First-principles data

a collision-limit estimate on r²SCAN-D4//PBE0-D3(BJ) predicts that the gas-phase reaction Bi(OSiMe3)3 → Bi(OSiMe3)2 + OSiMe3 (remark: not checked against measurements) has a log10 of the upper-bound first-order rate constant (s⁻¹) in the high-pressure limit at 200 °C of -16.7, a log10 of the upper-bound first-order rate constant (s⁻¹) in the high-pressure limit at 300 °C of -10.1 and a log10 of the upper-bound first-order rate constant (s⁻¹) in the high-pressure limit at 400 °C of -5.5.

a collision-limit estimate on r²SCAN-D4//PBE0-D3(BJ) predicts that the gas-phase reaction MoCl2(OH)3 → MoCl2(OH)2 + OH (remark: not checked against measurements) has a log10 of the upper-bound first-order rate constant (s⁻¹) in the high-pressure limit at 200 °C of -15.7, a log10 of the upper-bound first-order rate constant (s⁻¹) in the high-pressure limit at 300 °C of -9.8 and a log10 of the upper-bound first-order rate constant (s⁻¹) in the high-pressure limit at 400 °C of -5.7.

a collision-limit estimate on ωB97M-V//PBE0-D3(BJ) gives the gas-phase reaction Al(SiH3)Cl2 → Al(SiH3)Cl + Cl (remark: not checked against measurements) a log10 of the upper-bound first-order rate constant (s⁻¹) in the high-pressure limit at 200 °C of -36.5, a log10 of the upper-bound first-order rate constant (s⁻¹) in the high-pressure limit at 300 °C of -27.1 and a log10 of the upper-bound first-order rate constant (s⁻¹) in the high-pressure limit at 400 °C of -20.5.

a collision-limit estimate on PBE0-D3(BJ) gives the gas-phase reaction AlCl2(OMe) → AlCl2 + OMe (remark: not checked against measurements) a log10 of the upper-bound first-order rate constant (s⁻¹) in the high-pressure limit at 200 °C of -30.0, a log10 of the upper-bound first-order rate constant (s⁻¹) in the high-pressure limit at 300 °C of -21.6 and a log10 of the upper-bound first-order rate constant (s⁻¹) in the high-pressure limit at 400 °C of -15.6.

a collision-limit estimate on PBE0-D3(BJ) predicts that the gas-phase reaction Ti(CF3)(OMe)3 → Ti(OMe)3 + CF3 (remark: not checked against measurements) has a log10 of the upper-bound first-order rate constant (s⁻¹) in the high-pressure limit at 200 °C of -5.4, a log10 of the upper-bound first-order rate constant (s⁻¹) in the high-pressure limit at 300 °C of -0.8 and a log10 of the upper-bound first-order rate constant (s⁻¹) in the high-pressure limit at 400 °C of 2.4.

a collision-limit estimate on ωB97M(2)//PBE0-D3(BJ) gives the gas-phase reaction SbCl2(OSiMe3) → SbCl2 + OSiMe3 (remark: not checked against measurements) a log10 of the upper-bound first-order rate constant (s⁻¹) in the high-pressure limit at 200 °C of -22.9, a log10 of the upper-bound first-order rate constant (s⁻¹) in the high-pressure limit at 300 °C of -15.5 and a log10 of the upper-bound first-order rate constant (s⁻¹) in the high-pressure limit at 400 °C of -10.2.

a collision-limit estimate on CCSD(T)//PBE0-D3(BJ) predicts that the gas-phase reaction SiH → Si + H (remark: not checked against measurements) has a log10 of the upper-bound first-order rate constant (s⁻¹) in the high-pressure limit at 200 °C of -17.7, a log10 of the upper-bound first-order rate constant (s⁻¹) in the high-pressure limit at 300 °C of -12.0 and a log10 of the upper-bound first-order rate constant (s⁻¹) in the high-pressure limit at 400 °C of -8.0.

a collision-limit estimate on CCSD(T)//PBE0-D3(BJ) predicts that the gas-phase reaction AlH2(NEtMe) → AlH(NEtMe) + H (remark: not checked against measurements) has a log10 of the upper-bound first-order rate constant (s⁻¹) in the high-pressure limit at 200 °C of -23.5, a log10 of the upper-bound first-order rate constant (s⁻¹) in the high-pressure limit at 300 °C of -16.5 and a log10 of the upper-bound first-order rate constant (s⁻¹) in the high-pressure limit at 400 °C of -11.6.

a collision-limit estimate on PBE0-D3(BJ) predicts that the gas-phase reaction BH3(NCMe) → BH3 + MeCN (NCMe: acetonitrile) (remark: not checked against measurements) has a log10 of the upper-bound first-order rate constant (s⁻¹) in the high-pressure limit at 200 °C of 5.2, a log10 of the upper-bound first-order rate constant (s⁻¹) in the high-pressure limit at 300 °C of 7.3 and a log10 of the upper-bound first-order rate constant (s⁻¹) in the high-pressure limit at 400 °C of 8.7.

a collision-limit estimate on ωB97M-V//PBE0-D3(BJ) predicts that the gas-phase reaction W(OMe)6 → W(OMe)5 + OMe (remark: not checked against measurements) has a log10 of the upper-bound first-order rate constant (s⁻¹) in the high-pressure limit at 200 °C of -13.3, a log10 of the upper-bound first-order rate constant (s⁻¹) in the high-pressure limit at 300 °C of -7.5 and a log10 of the upper-bound first-order rate constant (s⁻¹) in the high-pressure limit at 400 °C of -3.4.

a collision-limit estimate on PBE0-D3(BJ) gives the gas-phase reaction Rh(allyl)(C2H4)2 → Rh(C2H4)2 + allyl (remark: not checked against measurements) a log10 of the upper-bound first-order rate constant (s⁻¹) in the high-pressure limit at 200 °C of -7.8, a log10 of the upper-bound first-order rate constant (s⁻¹) in the high-pressure limit at 300 °C of -3.0 and a log10 of the upper-bound first-order rate constant (s⁻¹) in the high-pressure limit at 400 °C of 0.3.

a collision-limit estimate on ωB97M(2)//PBE0-D3(BJ) gives the gas-phase reaction NHI2 → NHI + I (remark: not checked against measurements) a log10 of the upper-bound first-order rate constant (s⁻¹) in the high-pressure limit at 200 °C of 1.0, a log10 of the upper-bound first-order rate constant (s⁻¹) in the high-pressure limit at 300 °C of 3.7 and a log10 of the upper-bound first-order rate constant (s⁻¹) in the high-pressure limit at 400 °C of 5.6.

a collision-limit estimate on PBE0-D3(BJ) predicts that the gas-phase reaction Ta(GeH3)Cl4 → TaCl4 + GeH3 (remark: not checked against measurements) has a log10 of the upper-bound first-order rate constant (s⁻¹) in the high-pressure limit at 200 °C of -1.4, a log10 of the upper-bound first-order rate constant (s⁻¹) in the high-pressure limit at 300 °C of 1.9 and a log10 of the upper-bound first-order rate constant (s⁻¹) in the high-pressure limit at 400 °C of 4.2.

a collision-limit estimate on ωB97M(2)//PBE0-D3(BJ) gives the gas-phase reaction TiI2 → TiI + I (remark: not checked against measurements) a log10 of the upper-bound first-order rate constant (s⁻¹) in the high-pressure limit at 200 °C of -23.4, a log10 of the upper-bound first-order rate constant (s⁻¹) in the high-pressure limit at 300 °C of -16.5 and a log10 of the upper-bound first-order rate constant (s⁻¹) in the high-pressure limit at 400 °C of -11.6.

a collision-limit estimate on PBE0-D3(BJ) gives the gas-phase reaction [InMe2(vinyl)]2 → 2 InMe2(vinyl) (remark: not checked against measurements; at the collision or kT/h limit) a log10 of the upper-bound first-order rate constant (s⁻¹) in the high-pressure limit at 400 °C of 13.1.

a collision-limit estimate on CCSD(T)//PBE0-D3(BJ) predicts that the gas-phase reaction [ZrH4]2 → 2 ZrH4 (remark: not checked against measurements) has a log10 of the upper-bound first-order rate constant (s⁻¹) in the high-pressure limit at 200 °C of -4.1, a log10 of the upper-bound first-order rate constant (s⁻¹) in the high-pressure limit at 300 °C of -0.6 and a log10 of the upper-bound first-order rate constant (s⁻¹) in the high-pressure limit at 400 °C of 1.9.

a collision-limit estimate on PBE0-D3(BJ) gives the gas-phase reaction [V(SH)4]2 → 2 V(SH)4 (remark: not checked against measurements; a ground state's spin is unsure) a log10 of the upper-bound first-order rate constant (s⁻¹) in the high-pressure limit at 200 °C of 9.8, a log10 of the upper-bound first-order rate constant (s⁻¹) in the high-pressure limit at 300 °C of 11.6 and a log10 of the upper-bound first-order rate constant (s⁻¹) in the high-pressure limit at 400 °C of 12.9.

a collision-limit estimate on r²SCAN-D4//PBE0-D3(BJ) predicts that the gas-phase reaction Ta(NEt)Et3 → Ta(NEt)Et2 + Et (remark: not checked against measurements) has a log10 of the upper-bound first-order rate constant (s⁻¹) in the high-pressure limit at 200 °C of -12.1, a log10 of the upper-bound first-order rate constant (s⁻¹) in the high-pressure limit at 300 °C of -6.6 and a log10 of the upper-bound first-order rate constant (s⁻¹) in the high-pressure limit at 400 °C of -2.7.

a collision-limit estimate on CCSD(T)//PBE0-D3(BJ) gives the gas-phase reaction Os(CO)5 → Os(CO)4 + CO (remark: not checked against measurements) a log10 of the upper-bound first-order rate constant (s⁻¹) in the high-pressure limit at 200 °C of 0.8, a log10 of the upper-bound first-order rate constant (s⁻¹) in the high-pressure limit at 300 °C of 3.8 and a log10 of the upper-bound first-order rate constant (s⁻¹) in the high-pressure limit at 400 °C of 5.9.

a collision-limit estimate on ωB97M-V//PBE0-D3(BJ) gives the gas-phase reaction NiMe2(cod) → NiMe2 + cod (cod: 1,5-cyclooctadiene) (remark: not checked against measurements; unsure, as CCSD(T) disagrees; a ground state's spin is unsure) a log10 of the upper-bound first-order rate constant (s⁻¹) in the high-pressure limit at 200 °C of 5.8, a log10 of the upper-bound first-order rate constant (s⁻¹) in the high-pressure limit at 300 °C of 8.4 and a log10 of the upper-bound first-order rate constant (s⁻¹) in the high-pressure limit at 400 °C of 10.2.

a collision-limit estimate on ωB97M-V//PBE0-D3(BJ) gives the gas-phase reaction InH3(OH2) → InH3 + H2O (remark: not checked against measurements) a log10 of the upper-bound first-order rate constant (s⁻¹) in the high-pressure limit at 200 °C of 10.5, a log10 of the upper-bound first-order rate constant (s⁻¹) in the high-pressure limit at 300 °C of 11.3 and a log10 of the upper-bound first-order rate constant (s⁻¹) in the high-pressure limit at 400 °C of 11.8.

a collision-limit estimate on ωB97M(2)//PBE0-D3(BJ) predicts that the gas-phase reaction YCl2(NEt2) → YCl2 + NEt2 (remark: not checked against measurements) has a log10 of the upper-bound first-order rate constant (s⁻¹) in the high-pressure limit at 200 °C of -21.5, a log10 of the upper-bound first-order rate constant (s⁻¹) in the high-pressure limit at 300 °C of -14.4 and a log10 of the upper-bound first-order rate constant (s⁻¹) in the high-pressure limit at 400 °C of -9.4.

a collision-limit estimate on PBE0-D3(BJ) predicts that the gas-phase reaction CoI3 → CoI2 + I (remark: not checked against measurements; a ground state's spin is unsure; spin-orbit coupling is treated only roughly) has a log10 of the upper-bound first-order rate constant (s⁻¹) in the high-pressure limit at 200 °C of 5.1, a log10 of the upper-bound first-order rate constant (s⁻¹) in the high-pressure limit at 300 °C of 6.8 and a log10 of the upper-bound first-order rate constant (s⁻¹) in the high-pressure limit at 400 °C of 8.1.

a collision-limit estimate on PBE0-D3(BJ) predicts that the gas-phase reaction NbCl4(NHtBu) → NbCl4 + NHtBu (remark: not checked against measurements) has a log10 of the upper-bound first-order rate constant (s⁻¹) in the high-pressure limit at 200 °C of -7.9, a log10 of the upper-bound first-order rate constant (s⁻¹) in the high-pressure limit at 300 °C of -3.0 and a log10 of the upper-bound first-order rate constant (s⁻¹) in the high-pressure limit at 400 °C of 0.4.

a collision-limit estimate on r²SCAN-D4//PBE0-D3(BJ) predicts that the gas-phase reaction VHCl3 → VCl3 + H (remark: not checked against measurements) has a log10 of the upper-bound first-order rate constant (s⁻¹) in the high-pressure limit at 200 °C of -5.4, a log10 of the upper-bound first-order rate constant (s⁻¹) in the high-pressure limit at 300 °C of -1.6 and a log10 of the upper-bound first-order rate constant (s⁻¹) in the high-pressure limit at 400 °C of 1.0.

a collision-limit estimate on ωB97M(2)//PBE0-D3(BJ) predicts that the gas-phase reaction GeMe3(NEtMe) → GeMe3 + NEtMe (remark: not checked against measurements) has a log10 of the upper-bound first-order rate constant (s⁻¹) in the high-pressure limit at 200 °C of -15.7, a log10 of the upper-bound first-order rate constant (s⁻¹) in the high-pressure limit at 300 °C of -9.5 and a log10 of the upper-bound first-order rate constant (s⁻¹) in the high-pressure limit at 400 °C of -5.2.

a collision-limit estimate on ωB97M(2)//PBE0-D3(BJ) gives the gas-phase reaction GaCl3(PMe3) → GaCl3 + PMe3 (remark: not checked against measurements) a log10 of the upper-bound first-order rate constant (s⁻¹) in the high-pressure limit at 200 °C of 1.9, a log10 of the upper-bound first-order rate constant (s⁻¹) in the high-pressure limit at 300 °C of 4.8 and a log10 of the upper-bound first-order rate constant (s⁻¹) in the high-pressure limit at 400 °C of 6.8.

a collision-limit estimate on r²SCAN-D4//PBE0-D3(BJ) predicts that the gas-phase reaction SnH3(OMe) → SnH3 + OMe (remark: not checked against measurements) has a log10 of the upper-bound first-order rate constant (s⁻¹) in the high-pressure limit at 200 °C of -14.8, a log10 of the upper-bound first-order rate constant (s⁻¹) in the high-pressure limit at 300 °C of -9.1 and a log10 of the upper-bound first-order rate constant (s⁻¹) in the high-pressure limit at 400 °C of -5.1.

a collision-limit estimate on CCSD(T)//PBE0-D3(BJ) gives the gas-phase reaction InMe2(NC4H8) → InMe2 + NC4H8 (NC4H8: pyrrolidino) (remark: not checked against measurements) a log10 of the upper-bound first-order rate constant (s⁻¹) in the high-pressure limit at 200 °C of -10.0, a log10 of the upper-bound first-order rate constant (s⁻¹) in the high-pressure limit at 300 °C of -4.8 and a log10 of the upper-bound first-order rate constant (s⁻¹) in the high-pressure limit at 400 °C of -1.2.

a collision-limit estimate on CCSD(T)//PBE0-D3(BJ) predicts that the gas-phase reaction La(SiH3)Cl2 → LaCl2 + SiH3 (remark: not checked against measurements) has a log10 of the upper-bound first-order rate constant (s⁻¹) in the high-pressure limit at 200 °C of -8.4, a log10 of the upper-bound first-order rate constant (s⁻¹) in the high-pressure limit at 300 °C of -3.9 and a log10 of the upper-bound first-order rate constant (s⁻¹) in the high-pressure limit at 400 °C of -0.8.

a collision-limit estimate on ωB97M(2)//PBE0-D3(BJ) gives the gas-phase reaction CuCl → Cu + Cl (remark: not checked against measurements) a log10 of the upper-bound first-order rate constant (s⁻¹) in the high-pressure limit at 200 °C of -25.6, a log10 of the upper-bound first-order rate constant (s⁻¹) in the high-pressure limit at 300 °C of -18.6 and a log10 of the upper-bound first-order rate constant (s⁻¹) in the high-pressure limit at 400 °C of -13.6.

a collision-limit estimate on CCSD(T)//PBE0-D3(BJ) predicts that the gas-phase reaction BMe2Ph → BMe2 + Ph (remark: not checked against measurements) has a log10 of the upper-bound first-order rate constant (s⁻¹) in the high-pressure limit at 200 °C of -33.9, a log10 of the upper-bound first-order rate constant (s⁻¹) in the high-pressure limit at 300 °C of -24.5 and a log10 of the upper-bound first-order rate constant (s⁻¹) in the high-pressure limit at 400 °C of -17.9.